{"formula": "SiO2 (silicon dioxide)", "sg": "P1, no. 1", "xc": "B3PW91", "computed band gap Eg [eV]": 8.07, "measured": "SiO2 (phase not stated): band gap = 9.0 eV (300 K)"}
{"formula": "Si7C(1 0 0) surface", "sg": "I-42m, no. 121", "case": "5.2 Å film", "xc": "HISS", "electron affinity (EA) [eV]": 4.10}